Calculations on VSn2 in Fddd with DFT (PBEsol) yield a formation energy of -0.14 eV per atom. Calculations on La$_{2}$S$_{2}$Te in I4/mmm (at 2 GPa) with GW (G0W0 from PBE) yield a theoretical smallest direct gap of 1.716 eV. With DFT (PBEsol), we obtain for MoRu in P-6m2 (+1.6% biaxial strain in the (0001) plane, other dimensions held) (remark: without LO-TO splitting) a highest zone-center phonon of 144 cm⁻¹. Calculations on ClLiO$_{3}$ in P2$_{1}$/m with MACE-MPA-0 (machine-learned potential) yield a formation energy of -0.81 eV per atom. When ClLiO3 (phase not stated) is measured, the formation enthalpy is -88.2 kcal/mol (298 K). With PET-OMAD-S (machine-learned potential), we obtain for As$_{3}$Ga$_{3}$In$_{2}$N$_{2}$ in Imm2 (remark: without LO-TO splitting) a highest zone-center phonon of 483 cm⁻¹. With PET-MAD-S 1.6 (machine-learned potential), we obtain for HfNbAlC (hafnium niobium aluminum carbide) in P-3m1 (P-3m1 order with 0% unlike pairs) a volume of 15.4 Å³ per atom. With r2SCAN meta-GGA, we obtain for hcp La in P63/mmc (+1.6% biaxial strain in the (0001) plane) (remark: doubtful) an energy relative to the unstrained cell of 3.482 meV/atom. With MACE-MPA-0 (machine-learned potential), we obtain for SnPb$_{3}$Ge$_{4}$ (tin lead germanide) in Pmm2 a volume of 31.2 Å³ per atom.